According to PBEsol, TaCo2 (Fd-3m) has an electronic density of states near the Fermi level (within about 0.2 eV) of 1.400 states/eV per atom, a spin polarisation of the electronic states near the Fermi level of -16.27 % and a max. atomic spin moment ms of 0.308 Bohr magnetons.

At the PBEsol level, Nb5Ru (P4/mmm) (under biaxial strain of +2% in the (001) plane) shows an electronic density of states near the Fermi level (within about 0.2 eV) of 0.754 states/eV per atom, an E_strain of 13.49 meV/atom and a ⟨σ∥⟩ (tension positive) of 6.853 GPa.

At the vdW-DF2 level, La4Au3Ag (Pmm2) shows an electronic density of states near the Fermi level (within about 0.2 eV) of 0.960 states/eV per atom.

At the BLYP level, La2RhCuB2N2 (P-4m2) shows an electronic density of states near the Fermi level (within about 0.2 eV) of 0.464 states/eV per atom.

At the mBEEF level, Sr2Cu3O5 (Cmmm) shows an electronic density of states near the Fermi level (within about 0.2 eV) of 0.313 states/eV per atom.

At the LDA level, dichromium nitride (P4_2/mnm) shows an electronic density of states near the Fermi level (within about 0.2 eV) of 1.227 states/eV per atom.

According to OFR2, Ta4IrZn3 (Pmmm) has an electronic density of states near the Fermi level (within about 0.2 eV) of 0.487 states/eV per atom.

At the mBEEF level, double perovskite Pb2FeMoO6 (at the lattice parameters of Ba2FeMoO6) shows an electronic density of states near the Fermi level (within about 0.2 eV) of 0.216 states/eV per atom, a spin polarisation of the electronic states near the Fermi level of -100 % and a max. atomic spin moment ms of 3.941 Bohr magnetons.

According to LDA, germanium selenide (P6_3/mmc) (under 1 GPa) has an electronic density of states near the Fermi level (within about 0.2 eV) of 0.156 states/eV per atom and a mean Fermi velocity ⟨vF⟩ of 6.360 10⁵ m/s.

According to MGGAC, Ti3Co3Si2Ge (P-6) has an electronic density of states near the Fermi level (within about 0.2 eV) of 0.643 states/eV per atom.

At the HSE06 level, TaNbInC (P-3m1) shows an electronic density of states near the Fermi level (within about 0.2 eV) of 0.336 states/eV per atom, a G_VRH of 116.0 GPa, an E_Hill of 287.6 GPa, a C11 of 333.1 GPa, a C12 of 84.62 GPa and a C13 of 128.8 GPa.

According to HSE06, SrAuIn2Ge (I4mm) has an electronic density of states near the Fermi level (within about 0.2 eV) of 0.195 states/eV per atom.

At the HSE06 level, ZrPtSi3 (P2/m) (at the lattice parameters of ZrNiSi3) shows an electronic density of states near the Fermi level (within about 0.2 eV) of 0.176 states/eV per atom.

At the mBEEF level, Co3Pt (P-6m2) shows an electronic density of states near the Fermi level (within about 0.2 eV) of 0.686 states/eV per atom, a mean Fermi velocity ⟨vF⟩ of 4.125 10⁵ m/s, a spin polarisation of the electronic states near the Fermi level of -57.58 % and a max. atomic spin moment ms of 1.913 Bohr magnetons.

According to OFR2, Mg2Fe2Ge2N (C2/m) (under biaxial strain of +1.5% in the (010) plane) has an electronic density of states near the Fermi level (within about 0.2 eV) of 0.553 states/eV per atom.

At the mBEEF level, NbRu2Al6 (Fmmm) shows an electronic density of states near the Fermi level (within about 0.2 eV) of 0.463 states/eV per atom, a spin polarisation of the electronic states near the Fermi level of -3.67 % and a max. atomic spin moment ms of 0.982 Bohr magnetons.

At the HISS level, V3Fe2Pt (P3m1) (at the lattice parameters of Mn3Fe2Pt) shows an electronic density of states near the Fermi level (within about 0.2 eV) of 0.646 states/eV per atom.

At the r2SCAN+D3(BJ) level, AgCuZn4 (C2/m) (under biaxial strain of -4.5% in the (100) plane) shows an electronic density of states near the Fermi level (within about 0.2 eV) of 0.194 states/eV per atom and a ⟨σ∥⟩ (tension positive) of -4.978 GPa.

According to LDA, YPt2Sn (P6_3/mmc) (uniaxially strained by +3% along [1-100]) has an electronic density of states near the Fermi level (within about 0.2 eV) of 0.457 states/eV per atom.

According to AM05, Zr3GaN (Cmcm) (+2% axial strain along [001] at fixed cross-section) has an electronic density of states near the Fermi level (within about 0.2 eV) of 0.590 states/eV per atom.

According to LAK, HfTi2C2 (P3m1) has an electronic density of states near the Fermi level (within about 0.2 eV) of 0.340 states/eV per atom.

At the r2SCAN level, TaRhCu4 (F-43m) shows an electronic density of states near the Fermi level (within about 0.2 eV) of 0.279 states/eV per atom.

At the HSE12s level, GdRhP (I41md) shows an electronic density of states near the Fermi level (within about 0.2 eV) of 0.369 states/eV per atom, a spin polarisation of the electronic states near the Fermi level of 8.15 % and a max. atomic spin moment ms of 7.071 Bohr magnetons.

At the HSE06 level, Pt2PdCo3 (P3m1) shows an electronic density of states near the Fermi level (within about 0.2 eV) of 0.472 states/eV per atom, a spin polarisation of the electronic states near the Fermi level of -45.59 % and a max. atomic spin moment ms of 2.373 Bohr magnetons.